DFT results

At the r2SCAN+rVV10 level, C12H12GdNaO12 [C222_1, #20] shows a mean Bader basin volume (Na) of 8.7 Å³, a mean Bader basin volume (Gd) of 13.8 Å³, a mean Bader basin volume (H) of 4.0 Å³, a mean Bader basin volume (C) of 8.4 Å³ and a mean Bader basin volume (O) of 16.7 Å³.
At the r²SCAN level, Mn2Si [Pnma, #62] shows a plasma frequency of 2.85 eV, a rms Fermi velocity of 2.92 ×10⁵ m/s, a resistivity times mean free path of 19.4 ×10⁻¹⁶ Ω m², a lowest plasma frequency of 2.43 eV, a highest plasma frequency of 3.47 eV and a resistivity times mean free path along best axis of 13.9 ×10⁻¹⁶ Ω m².
According to r²SCAN, Sc3Ge2 [R-3] has an elastic constant (C11) of 182 GPa, an elastic constant (C12) of 46.8 GPa, an elastic constant (C13) of 40.5 GPa, an elastic constant (C33) of 118 GPa, an elastic constant (C44) of 45.1 GPa and an elastic constant (C14) of 2.3 GPa.
At the r2SCAN+U level, MgV4O8 [Pm, #6] shows a volume of 10.6 Å³ per atom.
According to r²SCAN, YPt4 [Imma, #74] has a permittivity at 633 nm (ε1) of -5.6 and a permittivity at 633 nm (ε2) of 26.
At the r2SCAN+rVV10 level, SrLa2Br8 [C2/m, #12] shows an energy of formation of -2.28 eV per atom.
According to r2SCAN+rVV10, Fe2Ga2S5 [P63/mmc] has a mean Bader basin volume (Fe) of 10.3 Å³.
At the r²SCAN level, MgAg2Ga5 [Pbam] shows an electrons per atom (filled shells, Ag 4d) of 9.8, a band centre from the Fermi level (filled shells, Ag 4d) of -5.44 eV, an electrons per atom (filled shells, Ga 4s) of 1.3, a band centre from the Fermi level (filled shells, Ga 4s) of -5.85 eV, an electrons per atom (filled shells, Ga 4p) of 2.2 and a band centre from the Fermi level (filled shells, Ga 4p) of -3.86 eV.
At the r²SCAN level, ZrTiPt6 [P4/mmm] shows a permittivity at 633 nm (ε1) of 22 and a permittivity at 633 nm (ε2) of 37.
At the r²SCAN level, Y8RuAu2 [C2/m, #12] shows a resistivity times mean free path along worst axis of 45.0 ×10⁻¹⁶ Ω m² and a spin polarisation of current of 14 %.
At the r²SCAN level, ScTi4Zn5 [P4/mmm, #123] (remark: metallic, and in good metals electrons carry most of the heat) shows a bulk over shear modulus of 2.17, a longitudinal sound speed of 5.47 km/s, a transverse sound speed of 2.92 km/s, a mean sound speed of 3.26 km/s, a Debye temperature of 386 K and a minimum lattice thermal conductivity of 0.99 W/(m K).
According to r²SCAN, Mn3Rh4Cu [Pmmm, #47] has a volume of 13.6 Å³ per atom.